Calculated properties

MgSb2O10P2 (P1, no. 1)
functional: r²SCAN
CB effective mass m_n* within the layers: 1.0 m₀
m*_DOS (electrons): 0.81 m₀
effective conduction band density of states (300 K): 1.8e+19 cm^-3
energy separation between the two lowest conduction bands: 1.87 eV
valence-band hole effective mass: 2.0 m₀
in-plane hole effective mass m*_h,∥: 2.3 m₀

Ti2LiI6 (P-1, no. 2)
functional: r²SCAN+U+rVV10
CB effective mass m_n* within the layers: 39 m₀
m*_DOS (electrons): 10 m₀
effective conduction band density of states (300 K): 8e+20 cm^-3
energy of the next same-spin conduction band above the lowest conduction band: 0.04 eV
valence-band hole effective mass: 25 m₀
in-plane hole effective mass m*_h,∥: 22 m₀

C32H28N4NiO8 (P-1, no. 2)
functional: r²SCAN+rVV10
CB effective mass m_n* within the layers: 2.5 m₀
m*_DOS (electrons): 4.3 m₀
effective conduction band density of states (300 K): 2.2e+20 cm^-3
energy of the next same-spin conduction band above the lowest conduction band: 0.45 eV
absolute energy difference between the majority- and minority-spin conduction band edges: 0.00 eV
density-of-states mass m_d* for holes: 11 m₀

AsTe (C2, no. 5)
functional: r²SCAN+rVV10
CB effective mass m_n* within the layers: 0.41 m₀
m*_DOS (electrons): 0.84 m₀
effective conduction band density of states (300 K): 1.9e+19 cm^-3
energy separation between the two lowest conduction bands: 0.61 eV
valence-band hole effective mass: 0.59 m₀
in-plane hole effective mass m*_h,∥: 1.3 m₀